At the RPBE level, Ca1 O6 Pb1 Sr1 Ti1 (I-4) (remark: doubtful: it includes the strain energy of another functional's geometry) shows an excess enthalpy over a mechanical mixture of I4/m Sr₂PbTiO₆ and I4/m Ca₂PbTiO₆ of 0.406 meV/atom.